DFT results

formula	space group	functional	result
intermetallic TaW3	P4/mmm	r²SCAN	real permittivity ε′ at 633 nm -3.4; imaginary dielectric function ε2(633 nm) 23
cesium magnesium molybdenum fluoride Cs2Mg3MoF12	C2/m	r2SCAN+U	E above hull 36 meV per atom; crystallographic density Dx 3.86 g/cm³
C6H14N8O2	C2/c	r2SCAN+rVV10 shifted to the HSE06 gap	n (λ = 589 nm, E nearly ⊥ bc) 1.49; refractive index at 6° from [001] at a wavelength of 589 nm 1.71; refractive index nb at 589 nm 1.72
intermetallic TaNiPd6	I4/mmm	r²SCAN	interband part of Im ε(ω) at a photon energy of 0.5 eV 46; interband part of Im ε(ω) at a photon energy of 0.75 eV 52; interband part of Im ε(ω) at a photon energy of 1 eV 56; interband part of Im ε(ω) at a photon energy of 1.25 eV 57; interband part of Im ε(ω) at a photon energy of 1.5 eV 43; interband part of Im ε(ω) at a photon energy of 2 eV 34
KCuPO4 (potassium copper phosphate)	P21	r2SCAN shifted to the HSE06 gap	refractive index n (λ → ∞) 1.65; electronic dielectric constant 2.73; n at 589 nm 1.68; optical anisotropy Δn in the long-wavelength limit 0.038; 589 nm birefringence 0.053; Abbe value 25
intermetallic LaPd10Cu2	Fmmm	r²SCAN	nearest-neighbour Pd–Cu distance 2.56 Å; nearest-neighbour Pd–Pd distance 2.57 Å; nearest-neighbour La–Pd distance 3.14 Å
Sc2Se3 (scandium sesquiselenide)	Fddd	r²SCAN	elastic modulus c11 87.8 GPa; elastic modulus c12 27.3 GPa; elastic modulus c13 33.4 GPa; elastic modulus c22 107 GPa; elastic modulus c23 20.6 GPa; elastic modulus c33 108 GPa
rubidium cerium protactinium selenide Rb3Ce2PaSe6	C2/m	r2SCAN+rVV10	Ce atomic magnetic moment μ(Ce) 1.13 μB; Pa atomic magnetic moment μ(Pa) 1.29 μB
titanium antimonide Ti2Sb	P4/nmm	r²SCAN	calculated bandgap energy 0.00 eV
CuMgScSe3	P21/m	r²SCAN	electric field gradient Vzz at Cu 1.54 ×10²¹ V/m²; asymmetry parameter of the electric field gradient at Cu 0.12; abs(CQ) for Cu 8.19 MHz; highest zero-field quadrupole resonance frequency of the Cu nuclei 4.10 MHz; electric field gradient Vzz at Mg 0.63 ×10²¹ V/m²; asymmetry parameter of the electric field gradient at Mg 0.80
intermetallic TiFeZn	I4mm	r²SCAN	optical absorption per unit volume of a small spherical particle in water between 400 and 700 nm 12 μm²/μm³; optical absorption per unit volume of a small spherical particle in water between 700 and 1350 nm 5.1 μm²/μm³
intermetallic NiPt2Zn3	P4/mmm	r²SCAN	K0 188 GPa